DFT results

Crystal, Space group, System, Theory, Remark, Result
H interstitial near the HfSiO4–Si(001) interface, -, "0.2 Å into the amorphous HfSiO4 from interface 1, the upper (001) face of Si against HfSiO4, bonded to 1 Hf + 1 Si at charge +1, bonded to 1 Si at charge -1", r2SCAN meta-GGA, one site in one model; shallow levels aren't counted; includes a wider rearrangement of the stack, thermodynamically stable charge state across the entire band gap of Si 1 e
"unsupported w-ZnO(0001) film (P6_3mc, 6 cation layers)", -, "2×2 cell, with 3 × (Cl⁻ added on the positive face and H⁺ added on the negative face) per 36 Å² cell", r2SCAN+rVV10, "not checked against measurements; unsure, as the film's gap is nearly or fully closed in r2SCAN+rVV10; sensitive to the arrangement of H", vacuum level difference between the polar faces (positive minus negative) 5.87 eV
3C-SiC, F-43m, "B on C's site next to B on C's site, 3C polytype, charge -1, spin 1/2, about C2v symmetry, nucleus: Si with 2 C at 1.88 Å and 2 B at 1.96 to 1.97 Å, 1.96 Å from the atom with the most spin", PBEsol on HSE06 geometries, the isotropic part lacks core polarization, ²⁹Si isotropic hyperfine coupling constant 6.36 MHz; silicon-29 dipolar hyperfine coupling constant (A∥ − A_iso)/2 -21.2 MHz
a single Al adatom on Al(111) with Ni in a quarter of its top layer, -, -, r2SCAN+rVV10, "this method missed its lab check on metal adatoms; a lower site may have been missed; the clean slab's structure differs between functionals; the added element's arrangement is assumed; one such structure, met by chance", "adsorption energy referenced to the free atom, for the incorporated or reconstructed state -5.026 eV"
"loss of H from Si3H8* giving SiH3SiH2SiH2* + H* on Si-terminated MnP-type RhSi(011), axes b < a < c, pre-dosed with 12.6 Si per nm²", -, 1.58 nm² cell, rev-vdW-DF2, this method missed its lab check on clean surfaces' barriers; the search may have missed a lower arrangement of the layer; the clean surface was searched harder than the layer; it binds differently on the clean surface, "change in transition-state energy from the clean surface, with both energies relative to the gas 0.84 eV"
Ru(EtCp)2 adsorbed on bare β-Ga2O3(010), -, "coverage 0.73 per nm², intact", r2SCAN+rVV10, "the surface is metastable, as it has a lower form", adsorbate net charge from Bader analysis 0.19 e; change in vacuum level on adsorption -1.36 eV
non-crystalline In2O3, -, "O atom (bonded to 4 In at 2.07 to 2.21 Å), defect-free, quenched sample 6", r2SCAN with semicore states, such values missed their lab check; a learned potential made the glass, ¹⁷O quadrupole coupling C_Q (eQV_zz/h) 1.05 MHz
hexagonal La2O3, -, "complex of Y on the La site and an interstitial H atom, charge -1, Cs symmetry, atom: the defect's H, with 6 O and 6 La as neighbours", r2SCAN meta-GGA, -, largest principal self-force constant with all other atoms frozen 3.60 eV/Å²; self-force constant along the middle principal axis with the rest of the lattice frozen 3.30 eV/Å²; minimum principal value of the onsite force-constant tensor Φii (all other atoms clamped) 1.83 eV/Å²; EZP(H) − EZP(D) in the harmonic approximation 47 meV
"θ-TaN(0001), with a full layer of NH in the places of the next N", -, "Cl atom (in Cl3H2NTa; bonded to Ta; accepting 2 H bonds from N; one of 3 alike) of the adsorbed product of the step N-TaCl4* + NH2 → N-TaCl3(NH2)* + Cl (earlier: TaCl5 binds at N-H and loses Cl as HCl), coverage 1.12 per nm²", RPBE ΔSCF on r2SCAN+rVV10 geometries, "not checked against measurements; an idealized termination; the slab is probably too thin, so it may be 0.4 eV off; the product may have lower forms", "ΔEB(Cl 2p3/2) + Φ(adsorbate-free surface), relative to the average over 5 Cl bonded to Ta in gaseous TaCl5 -4.28 eV"
orthorhombic Si2Ti, Cmcm, "K on the Ti site, rich limits set by the pure elements or spontaneous vacancies, ignoring other compounds", RPBE on r2SCAN geometries, not checked against measurements, heat of solution of bulk potassium at the Ti-rich limit 5.91 eV; heat of solution of bulk potassium at the Si-rich limit 4.53 eV
AlCl3 on Al-terminated Al3Ta(110) with 17.2 preadsorbed Al atoms per nm², -, 1.4 nm² cell, rev-vdW-DF2, -, q_ads (Bader) -1.06 e; work-function difference between the surface with and without the adsorbate 0.47 eV; top harmonic vibrational frequency of the adsorbed species 471 cm^-1
"α-quartz SiO2(0001) originally carrying 9.7 geminal silanols per square nanometre, with Cl in place of OH at 0.7 per square nanometre", -, "recoil ejection of SiCl(OH) from the surface, kick along the outward normal to the group SiCl(OH) as a whole, which has 2 Si-O bonds to the surface and whose Si lies 1.60 Å below the highest atom, 1.44 nm² cell at 0 K", r2SCAN molecular dynamics, not checked against measurements; a weaker kick already tears the group apart; the threshold for a recoil of one of its atoms alone could be quite different, "recoil threshold Eth, Si removed as SiO(OH) 21.3 eV"
α-Al2O3, -, "complex of Ca on the Al site and an interstitial Cu atom, charge +2, spin 1, about C1 symmetry, nucleus: Ca with 6 O at 2.05 to 2.33 Å, part of the defect, 3.88 Å from the atom with the most spin", r2SCAN on HSE06 geometries, -, ⁴³Ca quadrupolar coupling constant CQ -4.48 MHz; spin-up minus spin-down electron count in the atom's Voronoi cell 0.002 electrons
β-N4Si3, -, "complex of B on the Si site and a missing N atom, on the N site with 3 Si neighbours at a mean 1.73 Å, net spin 0 μB at charge +2 and 1 μB at charge +1", HISS, one charge is never the lowest (negative U); such values missed their lab check, "Eem for electron capture at q = +2 (vertical, if radiative) 2.21 eV; E_abs for electron photoemission to the conduction band from q = +1 (vertical) 6.55 eV; vertical optical emission energy, defect to valence band, charge +1 before capture 0.08 eV; optical ionization energy (vertical) for hole detrapping from charge +2 4.41 eV"
bare m-ZrO2(-111), -, "reaction SiH3(NiPr2) → SiH3* + NiPr2* (dissociative adsorption), 1.33 nm² cell", HSE06-D3(BJ)//r2SCAN+rVV10, -, theoretical gap between the highest occupied and lowest unoccupied levels of the unreacted thin slab (surface states included) 5.25 eV; E_HOMO − E_vac of the slab before the reaction step -7.57 eV; lowest unoccupied eigenvalue of the slab prior to the step (E_vac = 0) -2.32 eV; theoretical gap between the highest occupied and lowest unoccupied levels of the thin slab at the transition state (surface states included) 3.28 eV; theoretical post-reaction bandgap of the thin slab with surface states included and the products still adsorbed 4.15 eV
AlN(10-10) passivated with one NH2 group on every outermost Al and one H atom on every outermost N, -, "band of the antisymmetric Al-N stretch of N bonded to three Al and Hf (3 modes per cell) at the reacting site after the step N-H* + N-Hf(NH2)3* → (N)2Hf(NH2)2* + NH3 (earlier: HfCl4 binds at N-H and loses Cl as HCl, then NH3 replaces the grafted group's Cl with NH2, releasing HCl (three times)), 0.9 nm² cell", DFT (PBEsol), "not checked against measurements; the product may have lower forms; rough, from few k-points", "infrared intensity per cell, sum of the two in-plane polarizations 420 km/mol"